DFT results

formula & symmetry & system & method & remark & result & observed \\
\hline
MgSnN$_{2}$ & R3m & (11$\bar{2}$0) surface plane, 10.1 Å film & DFT-LDA & - & surface energy 1.59 J m⁻² & - \\
GaB$_{2}$P$_{3}$ & Cmc2$_{1}$ & - & GGA-PBE & - & bulk modulus 122 GPa & - \\
SnReS$_{4}$ & P$\bar{6}$m2 & I on the S site (I$_{\mathrm{S}}$) (next to 3 Re), 1 in 16 & optB88-vdW & - & near-Fermi-level density of states (DOS, window half-width ≈ 0.4 eV) 0.481 states/eV per atom & - \\
ZrCoH$_{3}$ & Cmcm & (0 1 0) surface plane, 15.4 Å film & GGA-PBEsol & - & calculated band gap 0.00 eV & - \\
ordered Sc$_{0.75}$Al$_{0.25}$N & C2/m & neutral vacancy on the N sublattice (V$_{\mathrm{N}}$) (next to 2 Al and 4 Sc), 32-atom cell & GGA-PBE & - & average nearest-neighbor outward relaxation at the defect site 0.080 Å; largest atomic shift in the host crystal 0.120 Å & - \\
Zr$_{2}$Ta$_{5}$C$_{7}$ & C2/m & F on the C site (F$_{\mathrm{C}}$) (site 3 of 4), 1 in 21 & GGA-PBE & - & substitution energy E$_{sub}$ -2.19 eV & - \\
L10 NiZn & - & (1 1 0) surface plane, 3.8 Å film & PET-OMat-S (machine-learned potential) & - & surface energy 1.50 J m⁻² & - \\
ordered In$_{0.5}$Ga$_{0.5}$AlO$_{3}$ & Cm & - & mBJ & - & directional harmonic mean hole mass ⟨1/m$_{h}$*⟩⁻¹ 3.106 m₀ & - \\
CaTiO2Te & P3m1 & (11-20) surface, 3.7 Å film & MACE-MPA-0 (machine-learned potential) & - & surface energy 0.24 J m⁻² & - \\
NbBi & I4$_{1}$md & (1 1 0) surface plane, 5.5 Å film & GGA-PBE & - & electron work function 4.27 eV & - \\
ScAu$_{2}$ & I4/mmm & - & GGA-PBEsol & - & volume per atom 17.9 Å^3/atom & - \\
beta-BiI & - & Te on the I site (Te$_{\mathrm{I}}$) (site 2 of 2), 1 in 12 & optB88-vdW & doubtful: it includes the strain energy of another functional's geometry & substitution energy E$_{sub}$ 1.21 eV & - \\
AlNbO4 & Pbcn & (010) surface, 11.3 Å film & r²SCAN & - & ionization potential (IP) 7.10 eV & - \\
GaAlNAs & P3m1 & - & r2SCAN+rVV10 & - & near-Fermi-level density of states (DOS, window half-width ≈ 0.4 eV) 0.120 states/eV per atom & - \\
Zn$_{6}$S$_{5}$Se & P$\bar{4}$m2 & - & GGA-PBEsol & - & E$_{f}$ -0.80 eV per atom & - \\
rhombohedral Bi & - & (11$\bar{2}$0) surface plane, 13.8 Å film & RPBE & - & electron work function 3.94 eV & Bi (R-3m): work function 4.25 eV (photoelectric) \\